DFT results

reaction [Fe(NH₃)₂(H₂O)₄]²⁺ ⇌ [Fe(NH₃)₂(OH)(H₂O)₂]⁺ + H₂O + H⁺ in aqueous solution; ωB97M-V/SMD//B3LYP-D4 with 12 explicit outer waters (remark: this method missed its lab check; the method's mean absolute error on like measurements is 1.6 log units); acidity constant pK_a at 25 °C 8.1; ΔrG⦵(25 °C) 46.5 kJ mol⁻¹
OH-terminated α-cristobalite SiO₂(101) with 4.9 single Si-OH groups per nm², band of the Si-O stretch of OH bonded to Si (mixed with the bend of OH bonded to Si; motion of the slab's own bonds; 4 modes per cell) at the reacting site before the step O-H* + InMe3 → O-InMe2* + CH4, 1.6 nm² cell; r2SCAN+rVV10 (remark: such values missed their lab check in r2SCAN+rVV10); intensity-weighted band centre (harmonic) 915 cm⁻¹; harmonic vibrational frequency upon H-to-D isotopic substitution 868 cm⁻¹
wurtzite ZnO, Fe atom occupying a Zn lattice site, in its lowest form at each charge; HSEsol (remark: not checked against measurements); relaxation volume in charge state 0 1.3 Å3; formation energy sensitivity to equibiaxial tensile strain in the (001) plane for the defect with charge 0, ∂E_form/∂ε -19 meV/%; strain sensitivity of the defect formation energy under [100] uniaxial tensile stress, signed minimum over orientations (q = 0) -9 meV/%; highest slope of formation energy vs. tensile strain among defect orientations, uniaxial stress along [100], charge 0 2 meV/%
a-HfO₂ slab with 6.7 surface OH per nm², reaction MoO2Cl2 → MoO2Cl* + Cl* at a full inhibitor layer of (dimethylamino)trimethylsilane (bound by SiMe3(NMe2) + H* → SiC3H9* + C2H7N; 2.5 per nm²), less one molecule per cell,, 1.19 nm² cell; optB88-vdW//r2SCAN+rVV10 (remark: not checked against measurements; one patch of a glass that a learned potential made); adsorbed-product state energy with respect to the isolated reactants -1.62 eV